Simulation summary

| formula | symmetry | case | functional | result |
|---|---|---|---|---|
| Sr2UCu2S5 | No. 12 | +1% strain applied along the [001] axis | MACE-MPA-0 (machine-learned potential) | E_strain 0.437 meV atom⁻¹; applied uniaxial stress (σ > 0 for tension) 0.608 GPa |
| PbSnTe2 | P4/mmm | -0.75% biaxial strain in the (001) plane | PET-MAD-S 1.6 (machine-learned potential) | E_strain 1.244 meV atom⁻¹; average in-plane normal stress (+ tensile, − compressive) -0.830 GPa |